| crystal | symmetry | case | theory | result |
|---|---|---|---|---|
| rhombohedral Pr4S12Si3 | R3c | absolute temperature 300 K | r2SCAN meta-GGA | lattice thermal conductivity along the a axis 0.43 W m-1 K-1; phonon thermal conductivity along b 0.43 W m-1 K-1; lattice thermal conductivity along [001] 0.83 W m-1 K-1 |
| cubic Ag3Se4Ta | P-43m | absolute temperature 300 K | r2SCAN+rVV10 | phonon thermal conductivity 1.7 W m-1 K-1; isotopically pure κph 1.7 W m-1 K-1; lattice thermal conductivity at a grain size of 100 nm 1.1 W m-1 K-1; phonon thermal diffusivity Dph 1.3 mm²/s; volumetric heat capacity at constant volume 1.36 MJ/(m³ K); specific-heat-weighted anharmonic phonon linewidth in percent of frequency 2.7 |